According to PBEsol, Ce<sub>3</sub>Co<sub>2</sub>B<sub>2</sub>N<sub>3</sub> [I4/mmm, No. 139] has a common logarithm of the Kondo scale T<sub>K</sub> in K of 3.9, an empty-shell (4f⁰) fraction of cerium in the Kondo model of 41 % and an average mixing strength of the 4f states from the Fermi energy down to 3 eV below it of 259 meV.
According to PBEsol, CeAu4Bi [#216] has a common logarithm of the Kondo scale T<sub>K</sub> in K of -1.0, an empty-shell (4f⁰) fraction of cerium in the Kondo model of 0.0 % and an average mixing strength of the 4f states from the Fermi energy down to 3 eV below it of 52 meV.